Calculated properties

gas-phase reaction SiHMe3 + H2O → SiHMe2(OH) + CH4 / ωB97M(2)//PBE0-D3(BJ) / reaction enthalpy at 298 K: -99.7 kJ/mol
gas-phase dissociation MnMe → Mn + CH3 / CCSD(T)//ωB97X-D3(BJ) (remark: not checked against measurements; a ground state's spin is unsure) / bond dissociation energy at 0 K: 1.33 eV
thermal ALD of Mo on Mo(110) from MoF6, then H2, doses: 10 Pa for 2 s then 100 Pa for 10 s, with 5 s purges / a mean-field microkinetic model on optB88-vdW//rev-vdW-DF2 (worse than guessing on published processes) (remark: this model missed its lab check) / lowest temperature of the ALD window (scanned from 50 to 400 °C): 275 °C / highest temperature of the ALD window (scanned from 50 to 400 °C): 400 °C
a-InGaO (In:Ga = 3:1), In atom (bonded to 6 O at 2.04 to 2.29 Å), melt-quench model no. 1, without defects / r²SCAN with semicore states (remark: such values missed their lab check, which had only other elements; a learned potential made the glass) / quadrupole coupling C_Q of ¹¹⁵In: -212 MHz
hcp Ru [P63/mmc], cobalt substitutional (Co_Ru) / r2SCAN (remark: the same calculation in PBEsol missed its lab check) / relaxation volume: -2.3 Å³ / slope of the formation energy with tensile biaxial strain in the (001) plane: 70 meV/% / slope of the formation energy with tensile strain under uniaxial stress along [100]: 26 meV/%
the gas-phase dissociative electron attachment e⁻ + TaCl4(OSiH3) → TaCl4⁻ + SiH3O / ωB97M-V//ωB97X-D3(BJ) (remark: not checked against measurements; a ground state's spin is unsure) / thermochemical threshold energy at 0 K: 2.70 eV
alpha-quartz SiO2 [P3221], C on O's site, net spin 1 μB at charge -1 and 0 μB at charge -2 / HISS (remark: one vibration describes it poorly; such barriers missed their lab check, and real ones can be far lower) / classical capture barrier from the configuration-coordinate curves (electron capture at charge -1): 0.00 eV / Marcus capture barrier (electron capture at charge -1): 0.01 eV / Marcus capture barrier (hole capture at charge -2): 2.27 eV
amorphous-phase Ga2O3, O atom (bonded to 3 Ga; 2.82 Å from the defect) at an O vacancy (charge 0; the missing O was bonded to 4 Ga; nearest metals Ga at 1.4 Å, Ga at 2.0 Å, Ga at 2.1 Å, Ga at 2.2 Å and Ga at 3.4 Å) / r2SCAN (remark: such values missed their lab check; a learned potential made the glass; the sign means little, as η is near 1) / quadrupole coupling C_Q of ¹⁷O: 4.33 MHz / field-gradient asymmetry η: 0.94
isolated Ne⁰–Nb⁰ atom pair, zero of energy at infinitely separated atoms, lowest electronic state obtained / scalar-relativistic ωB97M-V (remark: not checked against measurements) / interaction energy (1.8 Å apart): 2.159 eV / interaction energy (2 Å apart): 0.845 eV / interaction energy (2.2 Å apart): 0.357 eV / interaction energy (2.4 Å apart): 0.183 eV / interaction energy (2.6 Å apart): 0.116 eV
bare Co(0001), O atom (bonded to H and C) of intact adsorbed acetic acid, coverage 1.19 per nm² / r²SCAN on r²SCAN+rVV10 geometries / Bader charge of O (ground state): -1.20 e / Bader charge of O (with the core hole, counting its charge): -0.80 e / adsorbate's gain of Bader electrons with the core hole (which overstates the charge transfer): 0.82
low-density amorphous structure of InGaZnO4 at 4.75 grams per cubic centimetre, In atom (bonded to 5 O at 2.11 to 2.29 Å), melt-quench model no. 1, without defects / HSE06 on r²SCAN geometries (remark: such values missed their lab check, which had only other elements; a learned potential made the glass; the sign means little, as η is near 1) / quadrupole coupling C_Q of ¹¹⁵In: -312 MHz
GaAs [F-43m], Mg on Ga's site at the perfect screw dislocation, Burgers vector 1/2⟨110⟩, line along ⟨110⟩, core structure: glide set, reconstructed with a double period, one defect per 16.0 Å of line / HSE06 on r²SCAN geometries (remark: the same calculation in r2SCAN missed its lab check in Si) / binding energy to the dislocation (positive if they attract, charge -1): 0.54 eV
orthorhombic OsB2, r2SCAN-optimized geometry with lattice parameters a < c < b / HSE06 + Boltzmann transport with a constant mean free path (remark: the same calculation in r2SCAN missed its lab check; the mean Hall coefficient's sign depends on the scattering that is assumed) / apparent carrier density from the size of the mean Hall coefficient at 295 K: 17.9 ×10²² cm⁻³ / Hall mobility at 295 K per nm of mean free path: 0.197 cm²/(V s)
wurtzite GaN, defect pair of a fluorine-on-nitrogen substitution and a vacancy on the gallium sublattice (F_N–V_Ga), charge +2, spin 3/2, about Cs symmetry, nucleus: Ga with 4 N at 1.93 to 1.94 Å, 1.93 Å from the atom with the most spin / HSE06 (remark: a state with opposed spins is lower; the ground state is unsure; the isotropic part lacks core polarization) / principal ⁶⁹Ga hyperfine value (smallest in size): -35.2 MHz / principal ⁶⁹Ga hyperfine value (middle in size): -35.5 MHz / principal ⁶⁹Ga hyperfine value (largest in size): -36.2 MHz
clean (111) facet of Pt, reaction RuCp2 → Ru(C5H5)* + C5H5* (RuCp2 = bis(cyclopentadienyl)ruthenium), slab cell with a surface area of 1.07 nm² / r²SCAN+rVV10 (remark: not checked against measurements; its electronic state is in doubt) / reaction energy (from the separated reactants to the adsorbed products, with the surface annealed): -2.80 eV
first TS of Ga-N cleavage (GaN cluster model Ga(OH)2(H2O)-NHGa(OH)2(H2O), etching species F⁻, aqueous), 3 further explicit waters, etchant at 1 mol/L, a path on which the metal first binds the new group; at this point: Ga-F forms / B3LYP-D4/C-PCM / Ga-N distance (bond to the leaving group): 1.954 Å / magnitude of the imaginary frequency: 117 cm-1 / Ga-F distance (forming bond): 2.564 Å / angle between the forming bond and the bond to the leaving group: 75 degrees
bare W(110), C atom (bonded to 3 H and Si; one of 3 alike) of intact adsorbed SiMe3(NMe2), coverage 0.88 per nm² / r²SCAN ΔSCF on r²SCAN+rVV10 geometries (remark: not checked against measurements; the hole is probably overscreened in this small cell; a charge-transfer final state, so the main line may lie higher) / core-level C 1s binding-energy shift (relative to C bonded to 3 H and Si in gaseous SiMe3(NMe2), after adding the adsorbate-free surface's work function): 0.49 eV / final-state (screening) part of the C 1s shift (relative to C bonded to 3 H and Si in gaseous SiMe3(NMe2), after adding the adsorbate-free surface's work function): -1.39 eV
SiH2CH3 on the Si-terminated tetragonal MoSi2(112) surface at an initial F coverage of 14.5 atoms/nm², lateral cell area: 1.24 nm² / r²SCAN+rVV10//rev-vdW-DF2 (remark: the same calculation in rev-vdW-DF2 missed its lab check on clean surfaces; the surface itself rearranges; the layer has a lower arrangement that the search missed; may include a further rebuilding of the surface) / formation energy (against CH4(g), SiH4(g) and H2(g)): 0.23 eV / change in adsorption energy from the clean surface (positive if weaker): 0.90 eV
AlN(0001) surface terminated by NH2 on three quarters of the top Al and by NH3 on the remaining quarter, reaction N-H* + RuO4 → N-RuO3(OH)*, 1.00 nm² slab cell, gas phase at 10 Pa / transition-state theory on r²SCAN+rVV10 (remark: this method missed its lab check on sticking probabilities; the polar slab has an unscreened field; the product can fall back, so it assumes a further step that takes 1 s) / log10 of the net rate per site in s⁻¹, ignoring competing reactions (150 °C): -24.5 / log10 of the net rate per site in s⁻¹, ignoring competing reactions (250 °C): -22.3 / log10 of the net rate per site in s⁻¹, ignoring competing reactions (350 °C): -20.8 / log10 of the net rate per site in s⁻¹, ignoring competing reactions (450 °C): -19.7
InAl7N8 [Cm], lead-on-indium substitution (Pb_In), alloy with an ordered atomic arrangement / r2SCAN / Bader charge of the Pb atom (defect charge +1): 1.59 e / Bader charge of the Pb atom (defect charge 0): 1.20 e / Bader charge of the Pb atom (defect charge -1): 0.91 e
gas-phase dissociative ionization e⁻ + ZnMe(tBu) → ZnMe⁺ + tBu + 2 e⁻ / B2GP-PLYP-D3(BJ)//ωB97X-D3(BJ) (remark: not checked against measurements) / thermochemical threshold energy at 0 K: 9.77 eV
4H-SiC, calcium-on-silicon substitution (Ca_Si), 2a site, 4-fold coordinated by C, average neighbour distance 1.88 Å, at the chemical potentials giving the lowest formation energy, μ_Ca = -0.63 eV and μ_Si = -0.56 eV referenced to the elements / r²SCAN with HSE06 band edges (remark: not converged with the cell's size; not checked against measurements) / formation energy with Fermi level at valence band top (charge +1): 5.07 eV / formation energy with Fermi level at valence band top (charge 0): 5.84 eV / formation energy with Fermi level at valence band top (charge -1): 7.12 eV / formation energy with Fermi level at valence band top (charge -2): 8.86 eV / formation energy with Fermi level in mid gap: 5.55 eV
amorphous In-Ga-Zn oxide (In:Ga:Zn = 1:1:2), O atom (bonded to 1 Ga and 3 Zn at 1.91 to 2.03 Å), defect-free, quenched sample 1 / r²SCAN with semicore states (remark: such values missed their lab check; a learned potential made the glass; the sign means little, as η is near 1) / quadrupole coupling C_Q of ¹⁷O: 3.70 MHz
an isolated pair of neutral Br and Xe atoms, lowest electronic state found, head-on collision, by centre-of-mass energy / scalar-relativistic LDA (remark: not checked against measurements) / distance of closest approach (at 1000 eV): 0.687 Å / distance of closest approach (at 3000 eV): 0.4819 Å
amorphous phase of In-Ga-Zn-O with 5:1:6 cation stoichiometry, Zn atom (bonded to 4 O; to 5 O without the defect; 2.00 Å from the defect) at an O vacancy (charge +2; the missing O was bonded to 2 In and 2 Zn; nearest metals Zn at 2.0 Å, Zn at 2.4 Å, In at 2.4 Å, In at 2.7 Å and Zn at 3.0 Å) / HSE06 on r²SCAN geometries (remark: such values missed their lab check; a learned potential made the glass; the sign means little, as η is near 1) / quadrupole coupling C_Q of ⁶⁷Zn: 26.1 MHz
the C54 TiSi2(001) / 6.8 O atoms per nm² / C54 TiSi2(001) junction, listed from the bottom up, close-packed rows parallel, with a the shortest axis and c the longest / r2SCAN (remark: this method missed its lab check; an idealized interface; the parted faces rebuild; a lower structure may exist) / work of separation (at the weakest cut): 1.53 J/m²
reaction Al(iPr-amd)(CH3)* → Al(iPr-amd)* + CH3* on Al/Ni-terminated NiAl(110), iPr-amd: N,N'-diisopropylacetamidinate / r²SCAN+rVV10//rev-vdW-DF2 (remark: this method puts whole depositions too far uphill) / reaction energy (each species adsorbed separately): 0.21 eV
hydroxylated wurtzite ZnO(10-10), with 3.0 terminal OH, 3.0 bridging OH and 3.0 H2O per nm², surface Zn atom (bonded to 4 O; 2.6 Å below the surface's top heavy atom; one of 8 alike) / HSE06 ΔSCF on r²SCAN+rVV10 geometries (remark: its calibration, in a metal, may not carry over) / core-level Zn 2p3/2 binding energy (from the vacuum level, calibrated to one measured line): 1026.08 eV
aqueous [HfF3(H2O)5]⁺ ion, triangular dodecahedral, 2S+1 = 1 / ωB97M-V/SMD//B3LYP-D4 with no outer waters (remark: a structure keeps a stray imaginary mode) / intrinsic atomic orbital charge on Hf: 1.84 e / mean intrinsic atomic orbital charge per F ligand: -0.59 e / mean intrinsic atomic orbital charge per water ligand: 0.19 e / intrinsic atomic orbital charge on the most positive H: 0.443 e
amorphous Al2O3 with 7.2 OH per 100 Å² of surface, reaction O-H* + MoCl5 → O-MoCl4* + HCl at a full inhibitor layer of pyrrole (bound by pyrrole + OH* → C4H4N* + H2O; 2.7 per nm²), less one molecule per cell,, 1.11 nm² slab cell, gas phase at 10 Pa / transition-state theory on optB88-vdW//r²SCAN+rVV10 (remark: not checked against measurements; an unconfirmed saddle; one patch of a glass that a learned potential made; the slab has a lower form; with estimated vibrations) / Arrhenius activation energy of the reaction from the adsorbed state (400 °C): 0.89 eV / log10 of the rate constant of the reaction from the adsorbed state in s⁻¹ (400 °C): 6.6 / log10 of the reverse rate constant in s⁻¹ (400 °C): 10.4 / log10 of the reaction probability per collision (400 °C): 0.0
gaseous TeMe(SMe), name: (methanethiolato)(methyl)tellurium / binary-encounter-Bethe (BEB) theory on Hartree-Fock orbitals with an ωB97M-V threshold (remark: not checked against measurements) / total electron-impact ionization cross section at 10 eV: 0.762 Å² / total electron-impact ionization cross section at 12 eV: 1.94 Å² / total electron-impact ionization cross section at 15 eV: 4.00 Å² / total electron-impact ionization cross section at 20 eV: 7.38 Å² / total electron-impact ionization cross section at 30 eV: 11.8 Å² / total electron-impact ionization cross section at 50 eV: 14.7 Å²
slab model of the orthorhombic Pca21 HfO2 (100) surface (free-standing, 7 cation layers), polar axis along c, clean surfaces / one-shot HSE06 on r²SCAN+rVV10 orbitals and geometries (remark: not checked against measurements; the k-mesh can miss a band edge) / ionisation energy (mean of both faces): 8.45 eV / electron affinity (mean of both faces): 2.91 eV / computed band gap (counting any surface states): 5.53 eV